DFT results

| Formula | System | Method | Remark | Result |
|---|---|---|---|---|
| a-SiOCN containing 11 at.% H (Si₄₀O₄₀N₁₈C₁₀H₁₄ cell) | reaction Si-N + H2S → Si-SH + H-N of one molecule with one Si-N bond, at one Si–N bond (1.72 Å) chosen for its low-lying transition state, where the attacked Si has 1 O and 3 N neighbors and the leaving N has 1 H and 2 Si, at 116° and 116° to the bond | transition-state theory on r²SCAN+rVV10 | not checked against measurements; the glass is a bond-switching model; the attacked bond doesn't fully break; no tunnelling or back reaction | log₁₀(k0/s⁻¹) at 25 °C, with the zero-point term absorbed into the prefactor k0 10.4; lg k at 400 °C (rate constant k in s⁻¹, reactant molecule already beside the bond) 5.7; log10(r/s⁻¹) for the per-bond rate r at 400 °C and an equilibrium gas pressure of 1 bar 2.7; log₁₀(k0/s⁻¹) at 400 °C, with the zero-point term absorbed into the prefactor k0 10.8; lg k at 900 °C (rate constant k in s⁻¹, reactant molecule already beside the bond) 8.0; log10(r/s⁻¹) for the per-bond rate r at 900 °C and an equilibrium gas pressure of 1 bar 3.7 |
| phosphosilicate glass (PSG) with P:Si = 1:8 (Si₃₂P₄O₇₄ model) | reaction Si-O + CH3OH → Si-OCH3 + H-O of one molecule with one Si-O bond, one site selected for low TS energy, d(Si–O) = 1.63 Å, ∠Si–O–P = 155°, attacked Si with 4 O neighbors, leaving O with 1 P and 1 Si | transition-state theory on r²SCAN+rVV10 | not checked against measurements; the glass is a bond-switching model; rough, as the saddle's unstable mode wasn't resolved; no tunnelling or back reaction | log₁₀(k0/s⁻¹) at 900 °C, with the zero-point term absorbed into the prefactor k0 13.1 |
| porous OSG (SiCOH) network of composition Si₂₇C₁₈O₄₅H₅₄ with three Si atoms for every two methyl groups | reaction Si-CH3 + HBr → Si-Br + CH4 of one molecule with one Si-CH3 bond, for one 1.84 Å Si–C bond selected for low transition-state energy, attacked Si coordinated by 3 O and 1 C, leaving C by 3 H and 1 Si, at 111°, 111° and 112° to the breaking bond | transition-state theory on r²SCAN+rVV10 | not checked against measurements; the glass is a bond-switching model; no tunnelling or back reaction | log₁₀(k0/s⁻¹) at 900 °C, with the zero-point term absorbed into the prefactor k0 12.0 |
| Al₃O₃N in the amorphous state | reaction Al-O + NH3 → Al-NH2 + H-O of one molecule with one Al-O bond, attack at Al bearing 3 O and 1 N, one 1.77 Å bond chosen as representative, leaving O attached to 3 Al with its other bonds 112° and 114° from it | transition-state theory on r²SCAN+rVV10 | not checked against measurements; a learned potential made the glass; other bonds change too; includes the molecule's move from another atom, where it may react more easily; the attacked bond doesn't fully break; a higher saddle may lie on the way; no tunnelling or back reaction | log₁₀(k0/s⁻¹) at 25 °C, with the zero-point term absorbed into the prefactor k0 13.8; log₁₀(k0/s⁻¹) at 400 °C, with the zero-point term absorbed into the prefactor k0 13.5; log₁₀(k0/s⁻¹) at 900 °C, with the zero-point term absorbed into the prefactor k0 13.5 |
| Nb₂O₅ in the amorphous state | reaction Nb-O + NH3 → Nb-NH2 + H-O of one molecule with one Nb-O bond, single typical site: bond length 2 Å, Nb under attack with 6 O neighbors, departing O with 2 Nb neighbors and a bond angle of 148° | transition-state theory on r²SCAN+rVV10 | not checked against measurements; a learned potential made the glass; other bonds change too; includes the molecule's move from another atom, where it may react more easily; the attacked bond doesn't fully break; no tunnelling or back reaction | log₁₀(k0/s⁻¹) at 25 °C, with the zero-point term absorbed into the prefactor k0 14.7; log₁₀(k0/s⁻¹) at 400 °C, with the zero-point term absorbed into the prefactor k0 13.4; log₁₀(k0/s⁻¹) at 900 °C, with the zero-point term absorbed into the prefactor k0 13.0 |
| hydrogenated amorphous silicon, with 10% H (modelled as H12Si108) | reaction Si-H + H2S → Si-SH + H2 of one molecule with one Si-H bond, at one 1.5 Å bond picked as typical, with the attacked Si bonded to 1 H and 3 Si, and the leaving H to 1 Si | transition-state theory on r²SCAN+rVV10 | not checked against measurements; a learned potential made the glass; other bonds change too; includes the molecule's move from another atom, where it may react more easily; no tunnelling or back reaction | log₁₀(k0/s⁻¹) at 25 °C, with the zero-point term absorbed into the prefactor k0 13.9; lg k at 400 °C (rate constant k in s⁻¹, reactant molecule already beside the bond) -3.3; log₁₀(k0/s⁻¹) at 400 °C, with the zero-point term absorbed into the prefactor k0 13.3; lg k at 900 °C (rate constant k in s⁻¹, reactant molecule already beside the bond) 3.6; log₁₀(k0/s⁻¹) at 900 °C, with the zero-point term absorbed into the prefactor k0 13.2 |
| densified amorphous SiO2 | reaction Si-O + NH3 → Si-NH2 + H-O of one molecule with one Si-O bond, at one 1.65 Å bond picked for a low transition state, with the attacked Si bonded to 4 O, and the leaving O to 2 Si at an angle of 123° to the bond | transition-state theory on r²SCAN+rVV10 | not checked against measurements; the glass is a bond-switching model; no tunnelling or back reaction | log₁₀(k0/s⁻¹) at 25 °C, with the zero-point term absorbed into the prefactor k0 14.6; lg k at 400 °C (rate constant k in s⁻¹, reactant molecule already beside the bond) 7.3; log10(r/s⁻¹) for the per-bond rate r at 400 °C and an equilibrium gas pressure of 1 bar 2.7; log₁₀(k0/s⁻¹) at 400 °C, with the zero-point term absorbed into the prefactor k0 13.8; lg k at 900 °C (rate constant k in s⁻¹, reactant molecule already beside the bond) 9.8; log10(r/s⁻¹) for the per-bond rate r at 900 °C and an equilibrium gas pressure of 1 bar 3.7 |